C_Hf point defect close to the interface of amorphous HfO2 on amorphous InGaZn4O7, layer: amorphous HfO2, distance from interface 1: 1.2 Å, bonded atoms: 5 O; TASK (remark: one site in one model; one charge is only metastable; includes a wider rearrangement of the stack; the same calculation in HSE06 missed its lab check); (+1/0) charge transition level above the a-InGaZn4O7 VBM -0.28 eV
N_O point defect close to the interface of amorphous Al2O3 on amorphous InGaZn4O7, layer: amorphous Al2O3, distance from interface 1: 2.3 Å, bonded atoms: 4 Al; HSE06 (remark: one site in one model; a metastable level; this method missed its lab check); (+1/0) charge transition level above the a-InGaZn4O7 VBM 1.72 eV; E_c − E(+1/0), amorphous InGaZn4O7 0.75 eV; (+1/0) charge transition level above the a-Al2O3 VBM 1.70 eV; E_c − E(+1/0), amorphous Al2O3 3.74 eV